Calculations on ScNi2Si2 [I4/mmm] with DFT (r2SCAN) yield a V/N of 14 Å³ per atom.
Calculations on the Si(001) surface with 1 O, 1 Si and 1 H atoms added (configuration 154264) with PBEsol yield a ΔE vs. initial structure of -0.49 eV.
Calculations on PtLaP [I4_1md] with DFT (r2SCAN) yield a formation enthalpy of -1.6 eV atom⁻¹.
Calculations on ZrNa2I6 [R-3] with r2SCAN+rVV10 yield a net magnetization of 0.0 μ_B/atom.
Calculations on calcium fluoroberyllate (CaBeF4) [I4_1/a] with r2SCAN+rVV10 yield a calculated density of 3.24 g/cm3 and a cohesive energy of 5.54 eV atom⁻¹.
Calculations on Mo3BaB3 [Pm-3n] with DFT (r2SCAN) yield a formation enthalpy of 0.4 eV atom⁻¹.
Calculations on potassium tetrachloroplatinate (K2PtCl4) [P4/mmm] with r2SCAN+rVV10 yield a net magnetization of 0.0 μ_B/atom.
Calculations on zinc thioaluminate (ZnAl2S4) [Pmm2] with DFT (r2SCAN) yield a net magnetization of 0.0 μ_B/atom.
Calculations on the (01-12) surface of Mg2ZnO3 [P-3m1] with DFT (r2SCAN) yield a surface energy of 1.0 J/m².
Calculations on a (110)-oriented surface of nickel diselenide (NiSe2) [Fd-3m] (no spin) with r2SCAN+rVV10 yield a surface energy of 0.7 J/m².
Calculations on yttrium oxytelluride (Y2O2Te) [P-3m1] with hybrid DFT (HSE06) yield a V/N of 19 Å³ per atom.
Calculations on CaAlSiH [P3m1] (face: (0 0 1)) with DFT (r2SCAN) yield an area-averaged γ of the equilibrium crystal shape (ECS) of 0.94 J/m², a flatness of the minimum-surface-energy crystal shape of 1.19, an elongation of the equilibrium crystal habit of 1, a nanoparticle formation energy (size 5 nm) of -0.338 eV atom⁻¹ and a relative area of the {0001} form in the equilibrium morphology of 20 %.
With DFT (r2SCAN), we obtain for Na5N3Cl4 [C2/m] a calculated density of 2.08 g/cm3, a ΔE vs. competing phases of 42 meV/atom and a cohesive energy of 3.48 eV atom⁻¹.
With hybrid DFT (HSE06), we obtain for KSiHS [Pnma] a calculated VBM–CBM gap of 2.1 eV.
With PBEsol, we obtain for SiO2: α-quartz with 1 C and 3 N added, and 2 O removed, structure 96a2f7 a ΔE vs. initial structure of -0.08 eV.
Calculations on the In2BaSiTe6 (110) surface [I422] with r2SCAN+rVV10 yield a surface energy of 0.3 J/m².